DFT results

Task: estimate the r²SCAN result for Zn occupying an Al site at the coincidence-site-lattice Σ5 (310)[001] symmetric tilt boundary in θ-CuAl2 (most stable site, one solute atom per 0.91 nm²).
Answer: shortest Zn-Cu distance from the solute 2.37 Å, shortest Zn-Al distance from the solute 2.64 Å, Bader charge of solute Zn -0.31 e and atomic volume of the Zn solute (Voronoi) 13.4 Å³